Computed values

We ran PBEsol on the solute Si on the (0001) surface of Ru (P63/mmc) (unreconstructed vicinal (01-19), alternating A/B steps, avg. terrace width 10.5 Å, substitution site: edge Ru of close-packed A step (square microfacet), 1 Si/8.1 Å of step) (remark: converged only to about 0.04 eV) and found that its ΔΦ relative to the clean surface is 0.02 eV.
When the solute Mo on the (111) surface of Cu (Fm-3m) (unreconstructed (557) slab with close-packed, square-faceted steps and 12.4 Å terraces, Mo embedded in the outermost layer on step-foot Cu sites at 7.6 Å intervals along the step) is calculated with PBEsol (remark: converged only to about 0.04 eV), the ΔΦ relative to the clean surface is 0.14 eV.